crystal, space group, case, method, remark, result
"Nb,N-codoped monoclinic HfO2 (P21/c) with Nb on 3.12% of cation sites and N on 1.56% of anion sites", -, "zero external stress, random alloy modelled by one Hf31NbO63N SQS", HSE06 on r2SCAN+rVV10 geometries, not checked against measurements, "highest occupied energy level vs. that of the polar Pca2_1 polymorph, aligned on the anions -0.10 eV; E_CBM − E_CBM(polar Pca21 phase), aligned at the anions -0.04 eV"
"O-terminated TiN(111) (1 ML of O on the sites of the next N layer, with H on one third of the O atoms)", -, "Cl atom (bonded to Al; accepting an H bond from O) of intact adsorbed AlMe2Cl, adsorbed at a surface density of 1.08 × 10¹⁴ per cm²", r2SCAN on r2SCAN+rVV10 geometries, an idealized termination; the hole is probably overscreened in this small cell, "Bader charge on core-ionised Cl, counting the hole's positive charge -0.01 e; Bader electron gain ΔN of the adsorbate in response to core ionization (overestimates the transferred charge) 0.21"
a C dangling bond (backed by three Si) near the interface of SiO2 on the polar faces of 4H-SiC, -, "0.8 Å into the 4H-SiC from interface 2, the C face, (000-1), of 4H-SiC against SiO2, total charge 0, reaction: C• + NH3 → C-NH2 + H", r2SCAN+rVV10, one path at one site in one model; not checked against measurements, "energy of the reaction-path starting point relative to the neutral dangling bond and NH3 at infinite separation -1.01 eV; ETS − E(DB⁰) − E(NH3, gas) 2.28 eV; FS energy referenced to the separated reactants, neutral dangling bond and gas-phase NH3 1.39 eV"
"thermal ALD of IrSi on Si-terminated IrSi(011) (axes b < a < c) from Ir(C2H4)2Cp, then SiH4", -, "doses: 10 Pa for 2 s then 100 Pa for 10 s, with 5 s purges", a mean-field microkinetic model on rev-vdW-DF2 (worse than guessing on published processes), "this model missed its lab check; growth from the precursor alone may be false; the model has no sink for the precursor's carbon, so any that stays limits growth; self-limited growth, off the film's composition", net Ir GPC at 400 °C 5.2 atoms/nm²; net Si GPC at 400 °C 8.7 atoms/nm²
clean (111) surface of iridium, -, "surface Ir atom (bonded to 9 Ir, and to Co of the adsorbate; level with the adsorbate-free surface's top heavy atom) beside the adsorbed product of the step CoCp(CO)2 → Co(C5H5)(CO)* + CO*, adsorbed at a surface density of 0.98 × 10¹⁴ per cm²", r2SCAN ΔSCF on r2SCAN+rVV10 geometries, "its lab check passed, but had no case like this; the product may have lower forms", iridium 4f7/2 electron binding energy below the Fermi level after calibration against a single experimental peak 60.54 eV; Ir 4f7/2 relative binding energy (substrate line set to zero) -0.27 eV; Ir 4f7/2 initial-state shift vs. the substrate line -0.28 eV; final-state relaxation term in BE(Ir 4f7/2) − BE(substrate Ir 4f7/2) 0.01 eV
cyclo[BBB]* on Ru(10-15), -, -, r2SCAN+rVV10//rev-vdW-DF2, the same calculation in rev-vdW-DF2 missed its lab check, "formation energy (reference species: BH3(g), H2(g)) -4.64 eV"
amorphous InGaZnO4 of low density (5.24 g/cm³), -, "O atom (neighbours Ga at 1.86 Å (which has 4 O), Ga at 1.90 Å (4 O), Zn at 2.03 Å (4 O), Zn at 2.27 Å (4 O)), defect-free, quenched sample 7", r2SCAN ΔSCF, not checked against measurements; a learned potential made the glass, "EB(O 1s) − ⟨EB(O 1s, defect-free film)⟩ 0.62 eV"
α-cobalt metal, -, vanadium on a lattice site, GGA-PBEsol, the same calculation in RPBE missed its lab check, "algebraically smallest eigenvalue of Pij, the elastic dipole tensor (positive if the crystal expands) 0.2 eV; median of the three elastic dipole tensor eigenvalues (positive when the crystal tends to expand) 1.3 eV; largest principal value of the elastic dipole tensor (positive for lattice expansion) 1.3 eV"
alpha-platinic iodide, -, -, rev-vdW-DF2, not checked against measurements, E_form (from solid Pt and I₂ gas) -0.44 eV per atom
"PO* + * → O* + P* on Al-terminated Al3Ta(110), with * a surface site", -, -, harmonic transition-state theory on rev-vdW-DF2, this method missed its lab check on barriers; the saddle is mainly another motion than the bond's breaking, "log10 kf(200 °C) in s⁻¹ 11.1; log10 kf(300 °C) in s⁻¹ 11.4; log10 kf(400 °C) in s⁻¹ 11.5; log10 of the reverse rate constant in s⁻¹ at 300 °C, per site at unit coverages -1.2"
H-covered 2×2 In0.5Ga0.5P(001) surface, -, "reaction InCH3(g) + H* → InH(CH3)* (insertion in a surface bond) at a surface P atom, 1.28 nm² periodic cell with one H atom on every dimer", r2SCAN+rVV10, one random arrangement of the alloy, "d_In-P (new bond, final state) 2.62 Å; d_In-H (new bond, final state) 1.71 Å"
Σ31 (651)[-111] symmetric tilt grain boundary in CsCl-type RuAl, -, -, GGA-PBEsol, not checked against measurements, work of separation 3.84 J/m2
amorphous ternary oxide containing gallium and zinc in a mole ratio of 1 to 5, -, "Zn atom (bonded to 4 O at 1.96 to 2.17 Å), sample 1, generated by quenching, no defect introduced", HSE06 on r2SCAN geometries, "such values missed their lab check; a learned potential made the glass; the sign means little, as η is near 1", QCC C_Q for Zn-67 -15.3 MHz
bare (-111) surface of the monoclinic polymorph of HfO2, -, "ordered monolayer of the phosphonic acid C8H19O3P (R-PO(OH)2 → RPO3H* + H*, R = octyl, H* on a surface anion), 1-molecule cell, 2.29 molecules/nm²", BEEF-vdW on rev-vdW-DF2 geometries, "not checked against measurements; protons moved, so the layer isn't quite the equation's product", monolayer formation energy per molecule from the uncoated substrate and the vapor (negative values favorable) -3.40 eV
reaction Mo(acac)2* + O* → Mo(acac)* + CH3C(O)2CHC(CH3)O* on Mo(321), -, acac: acetylacetonate, r2SCAN+rVV10//rev-vdW-DF2, this method puts whole depositions too far uphill, reaction energy with each species adsorbed separately 0.45 eV
F⁻ attack on a SiH(OH)2-GeH3 cluster representing SiGe with Si–Ge bond rupture in aqueous medium, -, "3 additional explicit water molecules, 1 M etchant, associative mechanism", ωB97M-V/SMD//B3LYP-D4, this method missed its lab check; the change with temperature is unreliable; ωB97M-V's barriers for Ge and SiGe are far above those from measured etch rates, "ΔG‡(80 °C, largest rise from reactants or any earlier minimum) 50.7 kJ mol⁻¹; log10 of the reaction rate per bond in 1/s from the Eyring equation at 80 °C with 1 M etchant 5.4"
gas-phase dissociative electron attachment e⁻ + BH2(NMe2) → BH(NMe2) + H⁻, -, -, CCSD(T)//ωB97X-D3(BJ), not checked against measurements, 0 K thermochemical threshold energy 3.81 eV
AuAl2 (gold dialuminide), Fm-3m, O substituting for Al in an off-center position, PBEsol + defect scattering theory, not checked against measurements; a host atom left its site as it relaxed; spin-orbit coupling would change it, residual resistivity per atomic percent in the dilute limit 17.4 μΩ cm per at.%
gas-phase dissociative electron attachment e⁻ + SiMe(OMe)3 → Si(OMe)3⁻ + CH3, -, -, ωB97M-V//ωB97X-D3(BJ), not checked against measurements, 0 K thermochemical threshold energy 2.70 eV
gaseous Al(allyl)Me2, -, name: (allyl)dimethylaluminium, r2SCAN-D4//ωB97X-D3(BJ), not checked against measurements, ionization energy without geometry relaxation 8.40 eV; adiabatic IP 7.62 eV
bare Cu(111), -, "ordered monolayer of C6H6O (R-OH → RO* + ½ H2, R = phenyl), 5.21 molecules per nm², 2 per cell", rev-vdW-DF2, this kind of calculation missed its lab check; such tilts were far too large, average chain tilt angle with respect to the surface normal 4.5 deg
NbAs (niobium monoarsenide), I41md, "freestanding 0.81-nm-diameter nanowire oriented along the [100] direction, longitudinal transport at 300 K, one 10-atom Nb5As5 unit per period", PBEsol + non-self-consistent spin-orbit coupling on rescaled r2SCAN geometries, not checked against measurements; very sensitive to the Fermi level, ballistic conductance 2.22 G₀; Sharvin conductance per unit cross section GSh/A 0.343 ×10¹⁵ S/m²; area-normalized ballistic conductance relative to bulk 7.38; conductivity relative to bulk at the same constant relaxation time 8.60
"SiMe3(OH) adsorbed on fluorinated α-Al2O3(0001), with 15.3 bridging F per nm²", -, "adsorbed as the whole molecule, 0.73 per square nanometre", HSE06-D3//r2SCAN+rVV10, not checked against measurements, "adsorption energy, negative when adsorption is favourable -0.44 eV"
amorphous In-Zn oxide (In:Zn = 5:1), -, "Zn atom (bonded to 4 O; 3.36 Å from the defect) at an O vacancy holding two H (charge +2; as one H on metal and a hydroxyl; the missing O was bonded to 3 In; nearest metals In at 2.1 Å, In at 2.1 Å, In at 2.3 Å, In at 3.4 Å and In at 3.6 Å)", HSE06 on r2SCAN geometries, such values missed their lab check; a learned potential made the glass; includes a lasting rearrangement of the glass, QCC C_Q for Zn-67 13.1 MHz